Computed values

surface reaction N$_2$O* → NO* + N* over Mo(110) in the presence of 2.3 adsorbed acac groups per nm², 1.75 nm² cell, acac: acetylacetonate | rev-vdW-DF2 (remark: this method missed its lab check on clean surfaces' barriers; the layer has a lower arrangement that the search missed; the barrier may be too high, as the path starts above the reactants' lowest state; the layer rearranges into a higher form than its reference, and a lower one may exist) | activation energy of the reverse reaction from the separately adsorbed products 2.67 eV | energy of the activated complex relative to the reactant in the gas phase -2.05 eV
amorphous In-Ga oxide (In:Ga = 1:1), H atom (of a hydroxyl; nearest O at 0.976 and 2.14 Å; its O has In at 2.18 Å (which has 4 O), In at 2.24 Å (6 O), Ga at 2.24 Å (5 O)) at interstitial H (charge -1; as a hydroxyl; nearest metals In at 2.4 Å, Ga at 2.6 Å, In at 2.8 Å, Ga at 3.1 Å and Ga at 3.3 Å) | LAK on r2SCAN geometries (remark: such values missed their lab check, which had only other elements; a learned potential made the glass; metals trap two of the electrons, and in HSE06 such forms are almost never as stable as charge +1) | nuclear quadrupole coupling constant C_Q of ²H 0.271 MHz | EFG asymmetry parameter η 0.05
aminated monoclinic-phase HfO$_2$(001) surface with 3.8 nm⁻² bridging NH$_2$ plus 3.8 nm⁻² bridging OH, band of the bend of OH bonded to two Hf (the 2nd highest in wavenumber of 3 such; one mode per cell) at the reacting site after the step N-H* + MoO2Cl2 → N-MoO2Cl* + HCl, slab model with a cell area of 1.1 nm² | PBEsol (remark: not checked against measurements; the product may have lower forms; rough, from few k-points) | in-plane IR intensity per cell (x + y) 140 km/mol
ordered Sc$_{0.125}$Al$_{0.875}$N [Cm], Br on the N site (Br$_\text{N}$), chemically ordered alloy, 2a site, 4 Al neighbors, mean bond length 1.94 Å | DD-RSH-CAM (remark: not converged with the cell's size; a charge may not be stable) | E(0/-1) - E$_{VBM}$ 5.93 eV | E$_{CBM}$ - E(0/-1) 0.07 eV
ZrO$_2$ (polar orthorhombic, No. 29) doped with Zn and Mo on 6.25% and 6.25% of the cation sites respectively, zero stress, one Zr$_{28}$Zn$_2$Mo$_2$O$_{64}$ special quasirandom structure (SQS) | LDA (remark: not checked against measurements) | K$_{VRH}$ 205 GPa | shear modulus (Voigt–Reuss–Hill average) 96 GPa
diamond cubic Si [Fd-3m], Ga–Cr defect pair (Ga$_\text{Si}$–Cr$_\text{i}$), charge +1, spin 2, about Cs symmetry, nucleus: Ga with 4 Si at 2.33 to 2.54 Å and 1 Cr at 2.46 Å, part of the defect, 2.46 Å from the atom with the most spin | HSE06 (remark: the isotropic part lacks core polarization) | principal value of A(⁶⁹Ga) closest to zero -12.9 MHz | gallium-69 hyperfine parameter along the principal axis of second-strongest coupling -19.7 MHz | gallium-69 hyperfine parameter along the principal axis of strongest coupling -36.2 MHz
ordered In$_{0.5}$Al$_{0.5}$P [P-4m2], Si on the P site (Si$_\text{P}$) | DD-RSH-CAM (remark: this method missed its lab check on levels) | full width at half maximum of the emission band at 300 K for electron capture at charge 0 0.31 eV
amorphous oxide of In and Zn in the atomic ratio 1:1, Zn atom (bonded to 4 O; 3.37 Å from the defect) at interstitial H (charge -1; as a hydroxyl; nearest metals Zn at 2.4 Å, Zn at 2.5 Å, Zn at 2.6 Å, Zn at 2.8 Å and In at 3.3 Å) | r2SCAN (remark: not checked against measurements; a learned potential made the glass; it may ionize in a larger cell; metals trap two of the electrons, and in HSE06 such forms are almost never as stable as charge +1; without the cell's charged background, about 0.2 eV higher per unit of positive charge; with the core hole its sign may differ) | initial-state contribution to the Zn 1s binding energy shift from the average over Zn atoms in the defect-free film 0.03 eV | initial-state contribution to the Zn 1s binding energy shift, referenced to the same atom with no defect present -0.03 eV
reaction Ni(acac)* + H* → Ni* + Hacac* on Ni/Si-terminated NiSi(010) (axes b < a < c), Hacac: acetylacetone (enol), acac: acetylacetonate | rev-vdW-DF2 (remark: this method missed its lab check; the saddle is only one stage's, and another may be higher; DFT didn't follow the whole path) | barrier height from the separately adsorbed reactants 1.25 eV
fluorine loss from adsorbed SiFI3 (SiFI3* → SiI3* + F*) on the Mo/Si-terminated (110) slab of tetragonal MoSi2 | rev-vdW-DF2 (remark: the saddle has no imaginary mode on a rigid slab; it probably has a faster way to split; an earlier saddle may be higher) | fluorine-silicon distance in the activated complex (bond being broken) 3.32 angstrom | net adsorbate charge at the transition state from Bader analysis -1.33 e | ΔZPE‡ (forward) -0.02 eV
H at an interstitial site in amorphous Ga-Sn oxide (Ga:Sn = 1:1 at. ratio) | DD-PBE0 (remark: a learned potential made the glass; not checked against measurements; in r2SCAN it would probably ionise first at some sites) | σ(E$_a$,min) over sites for a single metal-to-metal H hop, q = -1 0.64 eV
interstitial O near the HfO$_2$/GaN(0001) interface, 0.3 Å into the GaN from interface 1, the Ga face, (0001), of GaN against HfO2, bonded to 1 Ga + 1 N at charge 0, bonded to 1 Ga + 2 Hf at charge -2 | HSE06 (remark: one site in one model; a metastable level; the defect moves or rebonds away from this site; its depth differs with its charge; this method missed its lab check; includes rebonding) | mass-weighted distortion ΔQ (0/-1) 12.1 amu^½ Å
O vacancy adjacent to the Si(001)/SiO$_2$ interface in model 2, 5.2 angstroms inside the SiO$_2$ (amorphous) from interface 1 | HISS (remark: one site in one model; shallow levels aren't counted) | single stable charge state over the full range of E$_F$ in the Si gap 0.00 e
C-type Y$_2$O$_3$, Bi on the Y site (Bi$_\text{Y}$), charge -3, spin 1/2, on the Y site with 6 O at a mean 2.28 Å, about C1 symmetry, nucleus: O with 4 Y at 2.23 to 2.33 Å, 3.49 Å from the atom with the most spin | r2SCAN on HSE06 geometries (remark: this charge is never the stable one) | ¹⁷O C$_Q$ -1.26 MHz | Voronoi atomic spin population ρ 0.036 electrons
C [Fd-3m], C-site Ge impurity at the Frank partial bounding an extrinsic stacking fault, Burgers vector 1/3⟨111⟩, line along ⟨110⟩, fault plane (111), core structure: 5/7 ring, with every atom fourfold, one defect per 10.1 Å of line | r2SCAN | shortest bond length of Ge at the dislocation core in the 0 charge state 1.81 angstrom | net atomic charge of Ge at the dislocation core from Löwdin population analysis, charge state 0 0.97 e | separation between the most favourable binding site and the centre of the dislocation core in charge state 0 2.1 angstrom | excess Voronoi volume, in the undecorated dislocation core, of the lowest-energy site for defect charge 0 18.4 %
amorphous InGaZnO4 (cooled at 270 K/ps), O atom (bonded to 2 In and 1 Ga; 2.35 Å from the defect) at interstitial H (charge +1; as a hydroxyl; nearest metals Ga at 2.4 Å, Zn at 2.5 Å, Ga at 3.2 Å, Ga at 3.3 Å and In at 3.4 Å) | HSE06 on r2SCAN geometries (remark: such values missed their lab check; a learned potential made the glass) | ¹⁷O NMR quadrupolar coupling parameter C_Q 4.77 MHz